Formula  Symmetry  Case  Method  Remark  Result
niobium titanium phosphate  No. 161  p-type carriers  HSE06 + spin-orbit coupling  The holes are so heavy that they may hop rather than move in bands, which the calculation assumes  Seebeck coefficient S at T = 600 K and doping concentration 1e+18 cm⁻³ 789 uV/K; Seebeck coefficient S at T = 600 K and doping concentration 1e+19 cm⁻³ 591 uV/K; Seebeck coefficient S at T = 600 K and doping concentration 1e+20 cm⁻³ 392 uV/K; Seebeck coefficient S at T = 600 K and doping concentration 1e+21 cm⁻³ 196 uV/K
YBiO$_4$  No. 15  -  r²SCAN  -  root mean square displacement (RMSD) of O along the crystallographic a axis at 298 K 0.084 Å; root-mean-square displacement of oxygen atoms along b at 298 K 0.081 Å; root-mean-square displacement of oxygen along the c axis at 298 K 0.088 Å
CaAl$_2$C$_2$  No. 164  -  r²SCAN + spin-orbit coupling  The undoped crystal's own electrons and holes change the coefficient by 10 μV/K or more up to 10¹⁸ per cm³ at 900 K, and the second set's often at heavier doping and lower temperature too. Those values hang on the gap, and on giving electrons and holes the same relaxation time. r2SCAN usually makes a gap too narrow. HSE06 gives these bands a gap of 1.59 eV  intrinsic S$_{aa}$(600 K) -507 uV/K; intrinsic S$_{aa}$(900 K) -389 uV/K; Seebeck coefficient along c at zero doping and T = 600 K 334 uV/K; Seebeck coefficient along c at zero doping and T = 900 K 252 uV/K
YNiIn$_2$  No. 63  -  r²SCAN  without LO-TO splitting  maximum zone-center phonon frequency (no LO-TO splitting) 197 cm-1
MgBe2Te3  Cc  -  r²SCAN and r²SCAN+rVV10  -  static ε$_r$ 8.2
ordered Mg$_{0.125}$Zn$_{0.875}$Se  No. 216  n-type carriers  PBEsol on HSE06 bands  -  carrier drift mobility (300 K) 660 cm²/(V s); μ$_w$ (300 K) 35 cm²/(V s); diffusivity D (T = 300 K) 17 cm²/s; carrier momentum relaxation time τ$_m$ at room temperature 56 fs; acoustic-phonon resistivity share ρ$_{ac}$/ρ to the nearest 5% 0.00; conductivity mass (300 K) 0.15 m_0
Ag$_2$SiSe$_3$  No. 9  n-type carriers  r²SCAN + spin-orbit coupling  -  Seebeck coefficient S at T = 600 K and doping concentration 1e+18 cm⁻³ -395 uV/K; Seebeck coefficient S at T = 600 K and doping concentration 1e+19 cm⁻³ -206 uV/K; Seebeck coefficient S at T = 600 K and doping concentration 1e+20 cm⁻³ -68 uV/K
InAl2As3  Cc  -  r²SCAN+rVV10 and r²SCAN  -  elastic modulus c$_{44}$ 34.2 GPa; elastic modulus c$_{55}$ 33.9 GPa; elastic modulus c$_{66}$ 42.4 GPa; elastic modulus c$_{15}$ 11.9 GPa; elastic modulus c$_{25}$ -11.8 GPa; elastic modulus c$_{35}$ 0.1 GPa